According to rev-vdW-DF2, an adlayer of NH on Al/Cu-terminated η2-CuAl(001) (axes b < c < a) (1.23 nm² cell) (remark: not checked against measurements; the surface itself rearranges; lies above a mixture of thinner and denser layers in rev-vdW-DF2) has an E_form per adsorbate (mean, 2.4 nm⁻², reference states NH3(g), H2(g)) of -0.45 eV, an E_form per adsorbate (mean, 4.1 nm⁻², reference states NH3(g), H2(g)) of -0.55 eV and an E_form per adsorbate (mean, 6.5 nm⁻², reference states NH3(g), H2(g)) of -0.65 eV.